Computed values

ScSeS (space group C2/m) was studied in PET-MAD-S 1.6 (machine-learned potential) (remark: without LO-TO splitting), where its highest zone-center phonon equals 304 cm⁻¹. An I-for-S substitution (site 2 of 3) in AgCu₂PS₄ (space group Pmn2₁) (substituted fraction x = 1/16) was studied in HISS, where its theoretical widest gap near the Fermi level equals 1.328 eV, its theoretical gap between filled and empty levels equals 1.328 eV, its net spin moment of the cell equals 1 μB and its largest spin moment on one atom equals 0.259 μB. Hg substituting for Al in IrAl2O6 (space group P42/mnm) (1 in 8) was studied in r2SCAN (remark: doubtful), where its substitution energy equals 9.4 eV. Within v2-sregTM, the (110) surface of Sc2Zr2Ag (space group I4/mmm) (4.5 Å film) is found to have a work function of 3.6 eV. Within PBEsol+DMFT, vanadium manganese selenide (VMn₃Se₆) (space group R3) (remark: not the ground state) is found to have a largest lasting moment of a d shell in the paramagnet of 3.231 μB and a largest instantaneous moment of a d shell of 3.479 μB. hafnium manganese germanide (Hf₂Mn₃Ge₄) (space group Fmmm) was studied in r2SCAN, where its magnetic moment equals 0.6 μB per atom. Cu₂CdSiSe₃Te(0 1 0) surface (space group Cm) (4.1 Å slab) was studied in HSE06, where its mean distance to the nearest neighbour equals 2.385 Å, its distance between the film's outermost nuclei equals 3.769 Å and its shortest distance between two atoms equals 2.299 Å. Within r2SCAN, a Bi-for-Se substitution (site 4 of 6) in Sn₂Ge₂Se₃Te (space group Pm) (substituted fraction x = 1/12) (remark: doubtful: it includes the strain energy of another functional's geometry) is found to have a substitution energy of 1.9 eV. Within r2SCAN-L, a neutral Rh antisite on the Ga site in Rh-Pt-Ga compound RhPt₂Ga₂ (space group P3̄m1) (45-atom supercell, elemental reference states) (remark: doubtful: it includes the strain energy of another functional's geometry) is found to have a formation energy of 2.9 eV. Zn substituting for Al in Zr2InAl (space group P4/mmm) (1 in 8) was studied in r2SCAN+SOC, where its density of states within about 0.4 eV of the Fermi level equals 0.634 states/eV per atom. A neutral W antisite on the Ru site (site 1 of 4) in Ta-W-Ru compound Ta₂WRu₉ (space group P4/mmm) (48-atom supercell, elemental reference states) was studied in r2SCAN+SOC (remark: doubtful: it includes the strain energy of another functional's geometry), where its formation energy equals 0.7 eV. Within r2SCAN, a Ge-for-As substitution (site 1 of 4) in CdIn₄As₄Se (space group R3m) (substituted fraction x = 1/16) is found to have a substitution energy of 1.6 eV.